{"compound": "Ge₂SiN₄", "space_group": "No. 11", "system": "biaxial ε∥ = -1.5%, (001) plane", "method": "DFT-PBE", "remark": "doubtful", "strain energy per atom [meV per atom]": 6.575}
{"compound": "PtAgCuAl", "space_group": "No. 47", "system": "+0.8% axial strain in the [010] direction", "method": "SevenNet-l3i5 (machine-learned potential)", "strain energy per atom [meV per atom]": 0.223, "uniaxial stress σ (positive in tension) [GPa]": 0.612}
{"compound": "NbMo₂ReS₈", "space_group": "No. 44", "system": "biaxial ε∥ = +1.5%, (010) plane", "method": "PBE+D3(BJ)", "strain energy per atom [meV per atom]": 6.272, "⟨σ∥⟩ (tension positive) [GPa]": 3.958}
{"compound": "GaN (gallium mononitride)", "system": "+2% axial strain along [11̄00] at fixed cross-section", "method": "Stillinger-Weber (force field)", "strain energy per atom [meV per atom]": 5.014, "uniaxial stress σ (positive in tension) [GPa]": 7.018}
{"compound": "Ru₅Pt₃", "space_group": "No. 187", "system": "biaxial ε∥ = +2.4%, (0001) plane", "method": "DFT-r2SCAN", "remark": "doubtful", "strain energy per atom [meV per atom]": 25.86}
{"compound": "SnPb₂S₃", "space_group": "No. 139", "system": "-1.5% axial strain in the [001] direction", "method": "DFT (LDA)", "strain energy per atom [meV per atom]": 2.825, "uniaxial stress σ (positive in tension) [GPa]": -2.610}
{"compound": "CuGaSe2", "space_group": "P63/mmc", "system": "-1.5% biaxial strain in the (0001) plane", "method": "MACE-MPA-0 (machine-learned potential)", "strain energy per atom [meV per atom]": 2.996, "⟨σ∥⟩ (tension positive) [GPa]": -1.406}
{"compound": "Ti8Si5Ge3", "space_group": "C2/m", "system": "-1% biaxial strain in the (100) plane", "method": "DFT-PBE", "strain energy per atom [meV per atom]": 1.723, "⟨σ∥⟩ (tension positive) [GPa]": -1.920}
{"compound": "CdAs₂ (cadmium diarsenide)", "space_group": "No. 98", "system": "+3% biaxial (001) strain at constant perpendicular cell length", "method": "PW91", "strain energy per atom [meV per atom]": 10.36, "⟨σ∥⟩ (tension positive) [GPa]": 1.869}
{"compound": "VGe3", "space_group": "Pm-3n", "system": "+1.5% uniaxial strain along [111], other dimensions held", "method": "CHGNet 0.3.0 (machine-learned potential)", "strain energy per atom [meV per atom]": -25.60, "uniaxial stress σ (positive in tension) [GPa]": -6.474}
{"compound": "ordered AuIn₀.₅Ga₀.₅O₂", "space_group": "No. 12", "system": "-3% axial strain along [001] at fixed cross-section", "method": "DFT-r2SCAN", "strain energy per atom [meV per atom]": 8.817, "uniaxial stress σ (positive in tension) [GPa]": -7.248}
{"compound": "Sn3SiO8", "space_group": "P2", "system": "+1% uniaxial strain along [100]", "method": "rigid-ion Morse (force field)", "strain energy per atom [meV per atom]": 0.813, "uniaxial stress σ (positive in tension) [GPa]": 2.390}
{"compound": "Pt3PdGeSi3", "space_group": "Pm", "system": "+0.8% biaxial strain in the (001) plane", "method": "PET-MAD-S 1.6 (machine-learned potential)", "strain energy per atom [meV per atom]": 1.312, "⟨σ∥⟩ (tension positive) [GPa]": 1.761}
{"compound": "ordered KCl₀.₅Br₀.₅", "space_group": "No. 12", "system": "sheared by +4.5% between the [100] and [010] axes", "method": "PET-OMAD-S (machine-learned potential)", "strain energy per atom [meV per atom]": 2.917, "shear stress τ [GPa]": 0.640}
{"compound": "rocksalt erbium monoantimonide", "system": "biaxial ε∥ = +2%, (111) plane", "method": "SevenNet-l3i5 (machine-learned potential)", "strain energy per atom [meV per atom]": 5.218, "⟨σ∥⟩ (tension positive) [GPa]": 1.446}
{"compound": "Ga₃AlN₃P", "space_group": "No. 156", "system": "sheared by +2.25% between the [0001] and [11̄00] axes", "method": "PET-MAD-S 1.6 (machine-learned potential)", "strain energy per atom [meV per atom]": 1.397, "shear stress τ [GPa]": 1.485}